| Compound | Theory | Enthalpy of mixing ΔH<sub>mix</sub> with respect to pure Fm-3m palladium and Fm-3m platinum [meV atom⁻¹] |
|---|---|---|
| L10 PtPd | DFT (PBE) | -29.91 |